Cu3Pt12Co (space group #123) | r2SCAN (remark: metallic, and in good metals electrons carry most of the heat) | Pugh's ductility index (B/G): 2.92 | v_l: 4.38 km s⁻¹ | transverse sound velocity: 2.12 km s⁻¹ | average sound velocity: 2.38 km s⁻¹ | T_Debye: 292 K | amorphous limit of the lattice thermal conductivity: 0.81 W/(m K)
Mo2ZnO4 (space group #227) | r2SCAN+U | Pugh's ductility index (B/G): 4.05 | v_l: 5.96 km s⁻¹ | transverse sound velocity: 2.57 km s⁻¹ | average sound velocity: 2.90 km s⁻¹ | T_Debye: 378 K | amorphous limit of the lattice thermal conductivity: 1.2 W/(m K)
As8Se3 (space group R-3m) | r2SCAN+rVV10 (remark: metallic, and in good metals electrons carry most of the heat) | Pugh's ductility index (B/G): 1.63 | v_l: 3.63 km s⁻¹ | transverse sound velocity: 2.11 km s⁻¹ | average sound velocity: 2.34 km s⁻¹ | T_Debye: 246 K | amorphous limit of the lattice thermal conductivity: 0.55 W/(m K)
AuCuCs2I6 (space group #139) | r2SCAN+rVV10 | Pugh's ductility index (B/G): 1.96 | v_l: 2.18 km s⁻¹ | transverse sound velocity: 1.20 km s⁻¹ | average sound velocity: 1.34 km s⁻¹ | T_Debye: 118 K | amorphous limit of the lattice thermal conductivity: 0.22 W/(m K)